Computed values

Calculations on a Ge dangling bond (backed by two Ge and one Si) with N in place of the Ge near the interface of SiO2 on relaxed Si0.25Ge0.75(001) (0.5 Å into the Si0.25Ge0.75 from interface 2) with HSE06 (remark: one site in one model; shallow levels aren't counted) yield a stable charge state for EF from EV to EC in Si0.25Ge0.75 of 0.00 e.